Within vdW-DF, Pt₂S₂SeTe (space group Pm) (remark: doubtful: it includes the strain energy of another functional's geometry) is found to have an E_form of -0.2 eV atom⁻¹. Within WC, cubic perovskite BiAlO3 (space group Pm-3m) (started as Pm-3m) is found to have an E_form of -2.1 eV atom⁻¹. Within DFT-LDA, W₂MoSnS₈ (tungsten molybdenum tin sulfide) (space group P6̄m2) (remark: doubtful: it includes the strain energy of another functional's geometry) is found to have an E_form of -0.8 eV atom⁻¹. Within GGA-PBEsol, GeSiO4 (space group F-43m) is found to have an E_form of -2.2 eV atom⁻¹. Within GGA-PBEsol, SrV₂C₂ (strontium vanadium carbide) (space group P4mm) (ferromagnetic configuration) (remark: doubtful: it includes the strain energy of another functional's geometry) is found to have an E_form of -0.1 eV atom⁻¹. Within r²SCAN, Li₂CuN (lithium copper nitride) (space group P3m1) (remark: doubtful: it includes the strain energy of another functional's geometry) is found to have an E_form of -0.2 eV atom⁻¹. HfGeTi₂O₈ (space group Pmm2) was studied in r²SCAN (remark: doubtful: it includes the strain energy of another functional's geometry), where its E_form equals -2.9 eV atom⁻¹. Within DFT-LDA, MoTaN2 (space group P-6m2) (remark: doubtful: it includes the strain energy of another functional's geometry) is found to have an E_form of -0.9 eV atom⁻¹. Within MACE-MPA-0 (machine-learned potential), HfSi (hafnium silicide) (space group Cmmm) is found to have an E_form of -0.4 eV atom⁻¹. In experiments on HfSi (Pnma), the formation enthalpy is -142 kJ/mol (298 K). MoSi₃C₄ (space group P3m1) was studied in MS2 (remark: doubtful: it includes the strain energy of another functional's geometry), where its E_form equals 0.1 eV atom⁻¹. Within PBE+U, Gd₂Eu₃Al₅ intermetallic (space group Pmmn) is found to have an E_form of -0.3 eV atom⁻¹. In₆As (indium arsenide) (space group R3̄m) was studied in PW91 (remark: doubtful: it includes the strain energy of another functional's geometry), where its E_form equals 0.1 eV atom⁻¹. Within GGA-PBE, SnGeSi₂O₈ (space group Cmm2) is found to have an E_form of -2.0 eV atom⁻¹. NaI (space group Cmmm) was studied in PET-OMAD-S (machine-learned potential) (remark: doubtful: it includes the strain energy of another functional's geometry), where its E_form equals -1.3 eV atom⁻¹. Measurements on NaI (Fm-3m) find a formation enthalpy of -287.8 kJ/mol (298 K). MnFePtNi5 (space group Immm) was studied in GGA-PBE, where its E_form equals -0.2 eV atom⁻¹. BaCaTi₂O₆ (barium calcium titanium oxide) (space group Pm) was studied in RPBE (remark: doubtful: it includes the strain energy of another functional's geometry), where its E_form equals -3.0 eV atom⁻¹. Within WC, CsCu₂Cl₃ (cesium copper chloride) (space group Cmcm) (remark: doubtful: it relaxed to a cell whose proportions differ from the given one's by over 8%) is found to have an E_form of -1.1 eV atom⁻¹. Within PBE+U, CsFeAs₃O₉ (space group P6̄c2) is found to have an E_form of -1.7 eV atom⁻¹. Within r²SCAN, La4Fe3O10 (space group I4/mmm) (remark: doubtful: it includes the strain energy of another functional's geometry) is found to have an E_form of -2.8 eV atom⁻¹. Within DFT-LDA, PdCo (space group R-3m) (remark: not the ground state; doubtful: it includes the strain energy of another functional's geometry) is found to have an E_form of 0.2 eV atom⁻¹. Within DFT-LDA, Sr2ZrSnO6 (space group P4mm) (remark: doubtful: it includes the strain energy of another functional's geometry) is found to have an E_form of -3.2 eV atom⁻¹. Pt2Co3Ge2Si3 (space group P3m1) was studied in GGA-PBEsol, where its E_form equals 0.0 eV atom⁻¹. Within GGA-PBEsol, Be3ZnSe4 (space group P-43m) is found to have an E_form of -0.7 eV atom⁻¹. YNiCu intermetallic (space group Imma) was studied in MACE-MPA-0 (machine-learned potential), where its E_form equals -0.3 eV atom⁻¹.